First-principles data

the gas-phase dissociative electron attachment e⁻ + ZnMe(iBu) → ZnMe⁻ + iBu by CCSD(T)//ωB97X-D3(BJ) (remark: not checked against measurements) => thermodynamic threshold (T = 0 K) 2.30 eV
gas-phase ion-pair formation e⁻ + PdCpH → PdCp⁺ + H⁻ + e⁻ by B2GP-PLYP-D3(BJ)//ωB97X-D3(BJ) (remark: not checked against measurements) => thermodynamic threshold (T = 0 K) 8.80 eV
[Ce(H3SiO4)(OH)(H2O)6]²⁺ in aqueous solution, square antiprismatic, singlet, ligand bound by 1 O, protonated at O ×3; ligand, in any protonation state: silicate by B3LYP-D4/C-PCM with no outer waters => Ce–O(ligand) distance 2.151 Å, Ce–OH distance 2.082 Å, shortest bond distance between cerium and an aqua ligand 2.522 Å, largest Ce–O_w bond distance 2.584 Å
formation of WO(HCOO)(OH)Cl2 from WO2Cl2 and HCOOH via gas-phase addition by r²SCAN-D4//ωB97X-D3(BJ) (remark: not checked against measurements; part of the path wasn't followed, so the barrier may be higher) => TS enthalpy at 298 K relative to separated reactants (singlet pathway, step 1 of 2) -43.2 kJ/mol
gaseous FeI2(CO)3, name: tricarbonyldiiodoiron by binary-encounter-Bethe (BEB) theory on Hartree-Fock orbitals with an ωB97M-V threshold (remark: not checked against measurements; a ground state's spin is unsure) => k_iz (Maxwellian, T_e = 2 eV) 8.8e-16 m³/s, k_iz (Maxwellian, T_e = 3 eV) 6.2e-15 m³/s, k_iz (Maxwellian, T_e = 5 eV) 3.4e-14 m³/s
Co(0001) surface, no adsorbates or surface termination groups, reaction B2H6 → H* + B2H5* (dissociative adsorption), 0.84 nm² cell by rev-vdW-DF2//r²SCAN+rVV10 (remark: not checked against measurements) => reactant adsorption energy (negative if bound) -0.87 eV, energy of reaction, from isolated reactants to product -1.38 eV
amorphous Ga2O3, reaction Ga-O + HF → Ga-F + H-O of one molecule with one Ga-O bond, at one 1.78 Å bond picked for a low product, with the attacked Ga bonded to 4 O, and the leaving O to 2 Ga at an angle of 140° to the bond by PBE0-D3(BJ) on r²SCAN+rVV10 geometries (remark: a learned potential made the glass) => theoretical supercell bandgap at the Γ point prior to insertion of the molecule 4.38 eV
monoclinic ZrO2 in P2_1/c, (N_O + La_Zr) complex, charge +3, spin 1/2, on the O site with 3 Zr at a mean 2.09 Å, about C1 symmetry, nucleus: La with 6 O at 2.21 to 2.43 Å and 1 N at 3.00 Å, part of the defect, 3.0 Å from the atom with the most spin by DD-PBE0 on HSE06 geometries (remark: the isotropic part lacks core polarization) => isotropic HFCC for lanthanum-139 -3.40 MHz, axial component T of the ¹³⁹La A-tensor (A∥ = a_iso + 2T) 0.42 MHz
(001) surface of SnF4, ligand transfer F* + TiCl4 → Cl* + TiFCl3, which hands Cl to a top Sn atom (originally bonded to 6 F; already with 2 Cl in place of as many F), 1.65 nm² cell by transition-state theory on r²SCAN+rVV10 (remark: this method missed its lab check on barriers; a higher saddle may lie on the way; a lower path may exist) => log10 of the pseudo-first-order rate constant in s⁻¹ per free site, from the gas at 1 Torr and 150 °C -6.7, log10 of the pseudo-first-order rate constant in s⁻¹ per free site, from the gas at 1 Torr and 250 °C -5.5, log10 of the pseudo-first-order rate constant in s⁻¹ per free site, from the gas at 1 Torr and 350 °C -4.7, log10 of the rate constant (s⁻¹) from the adsorbed state at 150 °C 0.4, log10 of the rate constant (s⁻¹) from the adsorbed state at 250 °C 2.4, log10 of the rate constant (s⁻¹) from the adsorbed state at 350 °C 3.8
hexagonal HfB2 in P6/mmm, AlB2-type structure, in shear on (0001) along [1-100], other stresses relaxed by r2SCAN meta-GGA => effective elastic constant of the slowest sound wave at shear strain γ = 14% 131.1 GPa, effective elastic constant of the slowest sound wave at shear strain γ = 21% 61.9 GPa
wurtzite AlN:Y with 16.7% cation substitution and Y columns running along the c axis, stress-free, Al40Y8N48 cell, uniform polarization reversal through the layered hexagonal structure by r2SCAN meta-GGA (remark: not checked against measurements) => polarization switching barrier 311.3 meV per formula unit, relative energy of the reversed state (initial state = 0, dopants not redistributed) -0.1 meV per formula unit
zincblende CdTe in F-43m, Hf_Cd by HSE06 hybrid DFT (remark: a further charge may be stable) => most positive stable charge 2 e, lower end of the stable charge-state range 0.00 e
OH-covered monoclinic HfO2(-111) (2.3 terminal OH nm⁻², 2.3 bridging OH nm⁻²), band of the symmetric stretch of H bonded to Hf and Si (mixed with the antisymmetric stretch of H bonded to Hf and Si; 2 modes per cell) at the reacting site after the step O-H* + SiH3(NSi2H6) → O-SiH3* + disilazane, 1.3 nm² cell by DFT (PBEsol) (remark: such values missed their lab check in r2SCAN+rVV10; the product may have lower forms) => intensity-weighted centroid of the harmonic frequencies 1280 1/cm
the reaction BH3* + F* → BH2* + HF* on Rh(111) precovered with 11.9 F per nm², 1.01 nm² cell by RPBE//rev-vdW-DF2 (remark: only an estimate, as no saddle converged) => activation barrier with respect to the separately adsorbed reactants 0.35 eV
amorphous Ta2O5, reaction Ta-O + H2S → Ta-SH + H-O of one molecule with one Ta-O bond, at one 1.84 Å bond picked for a low transition state, with the attacked Ta bonded to 6 O, and the leaving O to 2 Ta at an angle of 141° to the bond by transition-state theory on r²SCAN+rVV10 (remark: not checked against measurements; a learned potential made the glass; other bonds change too; the search is unsure in glasses with a metal; includes the molecule's move from another atom, where it may react more easily; the attacked bond doesn't fully break; a higher saddle may lie on the way; no tunnelling or back reaction) => lg k at 400 °C (rate constant k in s⁻¹, reactant molecule already beside the bond) 6.9, lg k at 900 °C (rate constant k in s⁻¹, reactant molecule already beside the bond) 9.4
cubic Ir in Fm-3m, Ag randomly substituted for Ir, 5.8 per 100 lattice sites by DFT (PBEsol) => density of states at the Fermi level 0.93 states/(eV atom)